First-principles data

*CF2 → *CF + *F over Ru(0001)
functional: RPBE//rev-vdW-DF2
remark: not checked against measurements
ΔE_rxn (species adsorbed separately): -1.23 eV

bare (110) face of tungsten, reaction Ru(tmm)(CO)3 → Ru(tmm)(CO)2* + CO* (Ru(tmm)(CO)3 = tricarbonyl(trimethylenemethane)ruthenium) at a full inhibitor layer of 3-hexyne (bound by hexyne → C6H9* + ½ H2; 3.4 per nm²), 1.48 nm² supercell
functional: optB88-vdW//r2SCAN+rVV10
remark: not checked against measurements; a higher saddle may lie on the way
energy of the transition state with respect to the separated reactants: 2.21 eV
E_TS − E_IS, with the adsorbed state as initial state (IS): 2.81 eV
shift of the transition-state energy by the inhibitor, inhibited less uninhibited surface, each at its best site: 6.76 eV

amorphous In-Ga-Zn-O (In:Ga:Zn = 10:1:1), O atom (bonded to 3 In and 1 Zn; 3.79 Å from the defect) at an O vacancy (charge +2; the missing O was bonded to 2 In and 1 Zn; nearest metals In at 2.1 Å, Zn at 2.2 Å, In at 2.6 Å, In at 3.3 Å and In at 3.4 Å)
functional: HSE06 on r2SCAN geometries
remark: such values missed their lab check; a learned potential made the glass
nuclear quadrupole coupling constant C_Q of ¹⁷O: 2.45 MHz

AlNi (Pm-3m), Co in solid solution, rich conditions defined by equilibrium with the elemental solids or by vacancy formation energies falling to zero, other intermetallic or compound phases disregarded
functional: PBEsol on r2SCAN geometries
remark: the same calculation in r2SCAN missed its lab check; this route is in doubt
equilibrium E_a for Ni-vacancy-assisted diffusion from the ground-state site, Ni-rich: 4.19 eV
equilibrium E_a for Al-vacancy-assisted diffusion from the ground-state site, Ni-rich: 2.99 eV
equilibrium E_a for Ni-vacancy-assisted diffusion from the ground-state site, Al-rich: 3.08 eV
equilibrium E_a for Al-vacancy-assisted diffusion from the ground-state site, Al-rich: 6.35 eV

bare Cu(111) vs. a-Al2O3 (7.2 OH/nm²), initial uptake of HfCl4 after the inhibitor acetic acid (100 Pa; a layer with a one-molecule gap in each cell wherever it stays), precursor partial pressure 10 Pa
functional: transition-state theory on optB88-vdW//r2SCAN+rVV10 (no better than guessing on published processes)
remark: r2SCAN+rVV10 missed its lab check on sticking probabilities; first steps on ideal surfaces, not a film's selectivity; one patch of a glass that a learned potential made; the slab has a lower form; this approach missed its lab check on selectivity; uptake on Al2O3 is rough; uptake on Cu(111) is rough
log10 uptake rate on Cu(111) minus log10 uptake rate on Al2O3 at 150 °C: 0.0

bare CoSi2(111), ending in a Si-Co-Si trilayer, C atom (bonded to 2 H and 2 C; one of 2 alike) of intact adsorbed BuSH, coverage 0.91 per nm²
functional: RPBE ΔSCF on r2SCAN+rVV10 geometries
remark: not checked against measurements; the hole is probably overscreened in this small cell
core-level C 1s binding-energy shift (relative to C bonded to 2 H and 2 C in gaseous BuSH, 1.52 and 1.53 Å from its heavy neighbours, after adding the adsorbate-free surface's work function): -0.76 eV

bare RuAl (110) substrate, C atom (bonded to H and 2 C, and to 2 Ru of the surface; one of 2 alike) of intact adsorbed CoCp2, coverage = 1.00/nm2
functional: RPBE ΔSCF on r2SCAN+rVV10 geometries
remark: its lab check passed, but had no case like this; partly dissociated, with a bond stretched by over 18%; at best metastable, as a reacted form is lower
C 1s core-level binding energy (CLBE, Fermi-level reference, aligned to one measured peak): 284.72 eV

hexafluorobutadiene adsorbed on Si(111), with one H on each top Si atom, molecularly adsorbed at 0.87 per nm²
functional: r2SCAN+rVV10
minimum non-bonding separation of adsorbate C from surface H: 2.68 Å

baddeleyite (ZrO2), Ca interstitial migration, path: the lowest for long-range travel within one plane, charge +2
functional: HSE
remark: a rival form or path lies close; not checked against measurements
lowest eigenvalue of the saddle-point elastic dipole tensor relative to the orientation-averaged ground state (positive for lattice expansion): 4.6 eV
intermediate principal value of the saddle-point elastic dipole tensor relative to the orientation-averaged ground state (positive = expansive): 7.4 eV
largest principal value of the saddle-point elastic dipole tensor relative to the orientationally averaged ground-state dipole tensor (positive for lattice expansion): 15.4 eV

amorphous Ta2O5 with 4.7×10¹⁴ OH/cm², reaction O-H* + RuCpEt(CO)2 → O-RuEt(CO)2* + CpH (RuCpEt(CO)2 = dicarbonyl(cyclopentadienyl)(ethyl)ruthenium), 1.27 nm² supercell
functional: r2SCAN+rVV10
remark: one patch of a glass that a learned potential made; the slab has a lower form
newly formed Ru-O bond length in the product: 1.96 Å

perovskite SrTiO3 with 1 Sr replaced by La and 1 Ti by Al in a supercell of 4 formula units, lowest arrangement found, (111) film at 0% biaxial strain, space group P1, pseudocubic axes a ≤ b ≤ c, single domain at 0 K and fixed strain
functional: DFT-LDA
remark: the same calculation in r2SCAN+rVV10 missed its lab check; a very soft mode makes the permittivity uncertain normal to the film; functionals disagree on how polar it is; for one orientation of the dopants; the cell is polar, so this may be a frozen ferroelectric's response; omits the quantum motion that keeps real SrTiO3 non-polar
lowest principal static dielectric constant: 52.7
principal static dielectric constant ε_2 (ε_1 ≤ ε_2 ≤ ε_3): 79.4
maximum principal static relative permittivity: 153

dicobalt hexacarbonyl tert-butylacetylene adsorbed on dried amorphous SiO2, with strained, exposed Si and 1.4 free OH per nm², molecularly adsorbed at 0.69 per nm²
functional: HSE06-D3//r2SCAN+rVV10
remark: the same calculation in r2SCAN+rVV10 missed its lab check; one small patch, and a learned potential made the glass; the surface is metastable, as it has a lower form
E_ad (negative values indicate attraction to the surface): -0.92 eV

the aqueous oxidation of the Ge-H bond of Ge(GeH3)2(OH)-H (a cluster model of germanium) by peracetic acid, 3 further explicit waters, etchant at 1 mol/L, one-step oxidation
functional: ωB97M-V/SMD//B3LYP-D4
remark: this method missed its lab check; B3LYP-D4 and ωB97M-V disagree, so the saddle may be misplaced; probably too high, as this functional overestimates saddles with a long O-O bond; ωB97M-V's barriers for Ge and SiGe are far above those from measured etch rates
largest free energy barrier at 25 °C measured from the reactants or any preceding minimum: 114.5 kJ/mol
per-bond log10 TST rate (rate in s⁻¹) for 1 M etchant at T = 25 °C: -7.3
Eyring log(k_2/M⁻¹ s⁻¹) per bond at 25 °C and infinite dilution: -7.3

the gas-phase dissociative electron attachment e⁻ + CrF → Cr + F⁻
functional: ωB97M-V//ωB97X-D3(BJ)
remark: not checked against measurements
thermochemical threshold at 0 K: 1.63 eV

the gas-phase dissociative ionization e⁻ + NbCl4(NCO) → NbCl3(NCO) + Cl⁺ + 2 e⁻
functional: B2GP-PLYP-D3(BJ)//ωB97X-D3(BJ)
remark: not checked against measurements
thermochemical threshold at 0 K: 16.02 eV

amorphous In-Ga-Zn oxide (In:Ga:Zn = 2:3:1), O atom (bonded to 2 Ga and 1 Zn at 1.83 to 1.98 Å), defect-free, quenched sample 2
functional: LAK on r2SCAN geometries
remark: such values missed their lab check; a learned potential made the glass
nuclear quadrupole coupling constant C_Q of ¹⁷O: 4.91 MHz

gas-phase dissociation SbMe2(SMe)⁺ → SbMe(SMe) + CH3⁺
functional: ωB97M-V//ωB97X-D3(BJ)
remark: not checked against measurements
reaction energy for dissociation at 0 K: 4.24 eV

Hf0.5Zr0.5O2 (polar orthorhombic Pca2₁) doped with Sc on 6.25% of the cation sublattice and charge-balanced by vacancies on 1.56% of O sites, (111) layer under equibiaxial strain of +3%, one Hf15Zr15Sc2O63 special quasi-random cell, domain-wall-free polarization reversal through the tetragonal phase
functional: r²SCAN
remark: not checked against measurements
polarization reversal barrier: 19.0 meV per formula unit
E_reversed − E_initial (dopants fixed in place): 7.5 meV per formula unit
P_s along c (ΔP/2): 36.8 μC cm⁻²

Al2Pt (Fm-3m), Pt vacancy defect
functional: RPBE + defect scattering theory
remark: not checked against measurements; spin-orbit coupling would change it
dilute-limit defect resistivity per at.%: 7.00 μΩ cm per at.%

amorphous Al2O3 with 7.2 OH per nm², reaction MoCl5 → MoCl4* + Cl* at a full inhibitor layer of benzotriazole (bound by benzotriazole + OH* → C6H4N3* + H2O; 3.6 per nm²), less one molecule per cell,, 1.11 nm² cell
functional: r2SCAN+rVV10
remark: not checked against measurements; an unconfirmed saddle; one patch of a glass that a learned potential made; the slab has a lower form
energy of the transition state with respect to the separated reactants: -0.53 eV
E_TS − E_IS, with the adsorbed state as initial state (IS): 1.02 eV
shift of the transition-state energy by the inhibitor, inhibited less uninhibited surface, each at its best site: 1.23 eV

O vacancy in amorphous In–Ga–O with a cation ratio In:Ga of 1:5, number of atoms: 180, sample index: 8
functional: DD-PBE0
remark: a learned potential made the glass; not checked against measurements
E_c − E(+2/0), lowest-energy site for each charge state: 0.39 eV

c-In2O3, Cr atom occupying an In lattice site, In site surrounded by 6 O atoms averaging 2.19 Å away, m_tot(q = +2) = 1 μB, m_tot(q = +1) = 2 μB
functional: DD-r2SCAN + one-dimensional multiphonon theory with HSE06 coupling
remark: the host also self-traps holes; from an extrapolated curve; the repulsion is overstated; such values missed their lab check badly, and real capture can be far faster
hole capture cross section by direct multiphonon emission at 300 K for the defect in charge state +1: 1.6e-21 cm²

amorphous InGaO_x (In/Ga = 3/1), O atom (neighbours Ga at 1.86 Å (which has 3 O), In at 2.21 Å (6 O), In at 2.27 Å (5 O); 3.04 Å from the defect) at an O vacancy (charge +1; the missing O was bonded to 2 In and 1 Ga; nearest metals Ga at 1.8 Å, In at 2.5 Å, In at 2.6 Å, Ga at 2.9 Å and In at 3.6 Å)
functional: r²SCAN
remark: not checked against measurements; a learned potential made the glass; it may ionize in a larger cell; this form is never the stable one in HSE06
A_iso(¹⁷O): -44.7 MHz
¹⁷O hyperfine principal value (smallest in magnitude): -32.9 MHz
principal value of A(¹⁷O) with the second-largest magnitude: -33.4 MHz
principal ¹⁷O HFCC (largest in magnitude): -67.8 MHz

Ni2Si (Pnma), Ti atom occupying a Ni lattice site, Ni 4c site with nearest-neighbor Si at 2.29 Å
functional: r²SCAN
remark: not checked against measurements
defect formation energy relative to the lowest-energy Ti site at the Ni-rich limit where a native defect becomes spontaneous: 1.94 eV
defect formation energy relative to the lowest-energy Ti site at the Si-rich limit where a native defect becomes spontaneous: 0.52 eV
ΔE_f relative to the most stable Ti site (midpoint chemical potentials): 0.52 eV

monoclinic HfO2 (P2_1/c), defect pair of an Al atom occupying a Hf lattice site and a N atom occupying an O lattice site, charge +3, spin 1/2, on the O site with 3 Hf at a mean 2.08 Å, about C1 symmetry, nucleus: Hf with 6 O at 2.00 to 2.24 Å and 1 N at 2.84 Å, 2.84 Å from the atom with the most spin
functional: PBEsol on HSE06 geometries
remark: the isotropic part lacks core polarization
¹⁷⁷Hf Fermi contact hyperfine interaction: 0.79 MHz
dipolar ¹⁷⁷Hf hyperfine coupling constant T (A∥ = a_iso + 2T): 1.96 MHz

amorphous In-Ga-Zn-O (In:Ga:Zn = 3:1:2), O vacancy (charge +1; the missing O was bonded to 3 In and 1 Zn; nearest metals Zn at 1.7 Å, In at 2.1 Å, In at 2.4 Å, In at 2.7 Å and In at 3.4 Å)
functional: HSE06 on r2SCAN geometries
remark: not checked against measurements; a learned potential made the glass; it may ionize in a larger cell; this form is never the stable one in HSE06
overall ESR hyperfine broadening from In, Ga and H nuclei (standard deviation σ): 360.3 mT
rms EPR linewidth ΔB_rms (whole pattern, In, Ga and H hyperfine structure, top-contributing nucleus left out): 22.9 mT
spin participation ratio (as a fraction of a cell of about 170 atoms): 0.045

Al2Ti (Cmmm), 0.2 at.% excess Al, with the a axis shorter than b
functional: PBEsol + transition-state theory with r2SCAN vibrations
remark: the same calculation in r2SCAN missed its lab check on diffusion in compounds; may not be converged with the cell's size; a lower path may exist
activation energy for net-transport (not tracer) diffusion of Al along the b axis at 300 °C: 3.03 eV
log10 of the mass-transport (non-tracer) diffusion coefficient of Al along the b axis in cm²/s at 100 °C: -44.7
log10 of the mass-transport (non-tracer) diffusion coefficient of Al along the b axis in cm²/s at 300 °C: -30.5
log10 of the mass-transport (non-tracer) diffusion coefficient of Al along the b axis in cm²/s at 400 °C: -26.5

the reaction Mo(NH)Br* → Mo(NH)* + Br* on Mo/N-terminated β-Mo2N(001)
functional: harmonic transition-state theory on rev-vdW-DF2
remark: this method missed its lab check on barriers; the saddle has no imaginary mode on a rigid slab; the program warned about an electronic state
log10 k_fwd (s⁻¹) at 200 °C: 5.2
log10 k_fwd (s⁻¹) at 300 °C: 6.5
log10 k_fwd (s⁻¹) at 400 °C: 7.5

AlCo (Pm-3m), unsupported nanowire of diameter 0.55 nm with its axis along [100], made, 6 atoms per unit cell, composition Al3Co3, T = 300 K, transport along the wire axis
functional: GGA-PBEsol
remark: not checked against measurements; its moments gain little, and may vanish with more k-points
ballistic conductance: 3.21 G₀
ballistic Landauer conductance per cross-sectional area G/A: 1.04 ×10¹⁵ S/m²
ballistic conductance per unit area relative to bulk: 2.14
(σ/τ)/(σ/τ)_bulk at equal constant τ: 1.66
majority-spin fraction of the ballistic conductance: 48 %

gas-phase formation of SiHBr3 and Al(CH3)2Br from SiBr4 and AlH(CH3)2 via ligand exchange
functional: PBE0-D3(BJ)//ωB97X-D3(BJ)
remark: not checked against measurements
enthalpy of the singlet transition state for step 2 of 2 relative to the separated reactants at 298 K: -25.2 kJ/mol

Hf0.5Zr0.5O2 (polar orthorhombic Pca2₁) doped with Al on 12.5% of the cation sublattice and charge-balanced by vacancies on 3.12% of O sites, (111) thin film under 0% biaxial strain, one quasirandom Hf14Zr14Al4O62 supercell
functional: r2SCAN+rVV10
remark: not checked against measurements; the polar phase is strongly distorted; a more distorted form of the stress-free polar phase is lower
a: 5.227 Å
unit-cell edge b: 4.989 Å
lattice parameter c: 5.038 Å

bare TiN(100), C atom (bonded to 3 H and C; one of 2 alike) of intact adsorbed iPrOH, coverage 0.86 per nm²
functional: PBEsol ΔSCF on r2SCAN+rVV10 geometries
remark: its lab check passed, but had no case like this; the hole is probably overscreened in this small cell
C 1s core-level binding energy (CLBE, Fermi-level reference, aligned to one measured peak): 286.23 eV